Q: What does r2SCAN+rVV10 give for a surface Ru atom (bonded to 9 Ru, and to I of the adsorbate; level with the adsorbate-free surface's top heavy atom; one of 11 alike) beside reacted SiI4 (split into Si (on Ru) and 4 × I (on Ru)) on bare (0001)-oriented ruthenium surface (coverage 0.99 per nm²) (remark: other products may be lower)?
A: The min. Ru-Ru bond distance is 2.57 angstrom, the largest bonded Ru–Ru distance is 2.74 angstrom and the Ru(surface)-I(adsorbate) bond distance is 2.76 angstrom.